DFT results

Formula, Symmetry, System, Functional, Result
BaAg, No. 62, (102) facet, r²SCAN, E_vac − E_F 2.5 eV
MgIn2GeN4, No. 121, -, optB86b-vdW, V/N 14 Å³ per atom
ScRhSb, No. 62, (101) facet, r²SCAN, surface energy σ 1.0 J/m^2
InAl2N3, No. 36, (010) facet, r2SCAN+rVV10, E_vac − E_VBM 5.6 eV
Pd5TlS, No. 123, (112) facet, r²SCAN, surface energy σ 1.0 J/m^2
Bi16Ni7TiO48, No. 12, -, r2SCAN+U, ρ 8.28 g cm⁻³; decomposition energy (negative if stable) 22 meV atom⁻¹; DOS(E_F) 0.06 per eV per atom
CaInF5, No. 15, -, HSE, theoretical smallest valence-to-conduction band separation at the same k-point 7.39 eV
perovskite-type YRh3B, -, (221) facet, r²SCAN, E_vac − E_F 4.1 eV
La3ScO6, No. 148, iron interstitial defect, "r2SCAN, against HSE06's band edges", depth of the donor charge transition level from the CBM 1.58 eV; acceptor transition level relative to the valence band maximum 4.69 eV; ionisation energy of the defect's deepest level with respect to the closer band edge 2.32 eV
CsAgCO3, No. 73, -, r2SCAN+rVV10, ρ 4.93 g cm⁻³; decomposition energy (negative if stable) -24 meV atom⁻¹; cohesive energy of the solid 4.78 eV atom⁻¹
KSbO2, C2/c, -, r2SCAN+rVV10, V/N 18 Å³ per atom
MgFe2PdO6, R3, -, r2SCAN+U, E_f -1.6 eV atom⁻¹